Calculated properties

Q: What does r²SCAN give for V₅Mo₄Cr (space group P4/mmm)?
A: The mean imaginary part of the interband dielectric function from 800 to 2500 nm is 40.

Task: estimate the r2SCAN+U+rVV10 result for Rb₂VCl₅F (space group I4mm).
Answer: rubidium electric field gradient (V_zz) 1.60 ×10²¹ V/m², electric field gradient asymmetry η at the rubidium nucleus 0.68, abs(C_Q) for Rb 5.15 MHz, frequency of the uppermost Rb NQR line 2.77 MHz, vanadium electric field gradient (V_zz) 4.21 ×10²¹ V/m² and electric field gradient asymmetry η at the vanadium nucleus 0.00

Task: estimate the r²SCAN result for V₅Si₂P (space group I4/mcm).
Answer: DOS at E_F 0.73 per eV per atom

Task: estimate the HSE result for Ca₂YTaO₆ (space group Pc).
Answer: calculated band-gap energy 6.11 eV

Task: estimate the r2SCAN+rVV10 result for Ba₂LaZnSe₅ (space group Cmc2₁).
Answer: CBM effective mass 8.30 m0

Q: What does r²SCAN give for CaZrN₂ (space group R3̄m)?
A: The splitting of the top two valence bands is 0.00 eV.

Task: estimate the r²SCAN result for Pd5Te (space group C2/m).
Answer: 4d-projected local density of states at the Fermi level per eV per palladium atom 0.43, 5s-projected local density of states at the Fermi level per eV per tellurium atom 0.12 and 5p-projected local density of states at the Fermi level per eV per tellurium atom 0.47

Task: estimate the r2SCAN+SOC result for CrSbS₂ (space group R3̄m).
Answer: MCA constant -0.27 MJ/m³ and magnetic anisotropy ΔE -0.14 meV per magnetic atom

Q: What does r2SCAN+rVV10 shifted to the HSE06 gap give for C₆H₁₆F₂N₂O₆SU (space group P1̄)?
A: The direct absorption edge (α = 1 μm⁻¹) is 4.59 eV, the calculated onset energy in excess of the band gap E_g is 0.09 eV, the direct absorption edge (α = 10 μm⁻¹) is 4.79 eV, the optical absorption coefficient for vertical transitions at a wavelength of 589 nm is 0.00 per μm and the ideal solar cell efficiency for a 0.5 μm thick absorber with direct absorption only is 0.0 %.

Q: What does r²SCAN give for NaCaAlF6·H2O (space group P21/c)?
A: The stiffness matrix element C11 is 110 GPa, the stiffness matrix element C12 is 47.7 GPa, the stiffness matrix element C13 is 47.7 GPa, the stiffness matrix element C22 is 113 GPa, the stiffness matrix element C23 is 52.9 GPa and the stiffness matrix element C33 is 122 GPa.

Q: What does r²SCAN give for RaNi₂S₄ (space group P2₁/m)?
A: The electron density-of-states effective mass is 3.4 m0, the N_c at 300 K is 1.5e+20 cm⁻³, the energy separation between the two lowest conduction bands is 0.00 eV, the hole effective mass is 3.1 m0, the density of states effective mass of holes is 4.2 m0 and the N_V (300 K) is 2.2e+20 cm⁻³.

Q: What does r²SCAN give for FeRh₄In₃ (space group P4/mmm)?
A: The heat of formation is -0.44 eV atom⁻¹.

Q: What does r²SCAN give for CrMnSi₂ (space group P2₁)?
A: The mean atoms-in-molecules (AIM) charge on Cr is 0.47 e, the mean atoms-in-molecules (AIM) charge on Mn is 0.12 e and the mean atoms-in-molecules (AIM) charge on Si is -0.29 e.

Task: estimate the r2SCAN+rVV10 result for Li₃SbSe₄ (space group I4̄2m).
Answer: first-neighbor distance r(Sb–Se) 2.49 Å and first-neighbor distance r(Li–Se) 2.51 Å

Q: What does r²SCAN give for Sr₂InSn (space group P4/mmm)?
A: The average volume per atom is 33.2 Å³/atom.

Task: estimate the r²SCAN result for MnGeO (space group Pmn2₁).
Answer: DOS at E_F 0.19 per eV per atom

Task: estimate the r²SCAN result for Sr₂IrAu₃Sn₄ (space group P4̄m2).
Answer: average volume per atom 24.4 Å³/atom

Task: estimate the HSE result for CsPbAsO₄ (space group P2₁/m).
Answer: calculated band-gap energy 4.73 eV

Q: What does r2SCAN+rVV10 give for C₁₁H₁₁Br₂N₂Sb (space group P2₁/m)?
A: The electron effective mass along b is 0.94 m0, the electron effective mass at 3° from c* is 5.2 m0 and the m_e* at 3° from a is 16 m0.

Q: What does r²SCAN give for lanthanum yttrium sulfide (space group P2₁/m)?
A: The mean atoms-in-molecules (AIM) charge on La is 1.94 e, the mean atoms-in-molecules (AIM) charge on Y is 2.03 e and the mean atoms-in-molecules (AIM) charge on S is -1.32 e.

Q: What does r2SCAN+U give for Cr2GeO4F2 (space group Pnma)?
A: The average volume per atom is 11.0 Å³/atom.

Q: What does r2SCAN+U give for potassium ferrate (space group Pnma)?
A: The mean atoms-in-molecules (AIM) charge on K is 0.88 e, the mean atoms-in-molecules (AIM) charge on Fe is 1.85 e and the mean atoms-in-molecules (AIM) charge on O is -0.90 e.

Q: What does r²SCAN give for SrCa2Ag4 (space group Immm)?
A: The bulk modulus B is 40 GPa.

Task: estimate the r²SCAN result for Y₆Pd₅Ga (space group Cmmm).
Answer: position of the reflectivity dip 420 nm and reflectance at the dip 28 %